Calculated properties

formula  space group  system  functional  average DOS within approximately ±0.2 eV of the Fermi level [states/eV per atom]
V9Mo2  C2/m  (110) surface, 4.0 Å film  r2SCAN+SOC  1.011
AgTi  -  thin film exposing the (101) face, film thickness ~14 Å  HSEsol  0.421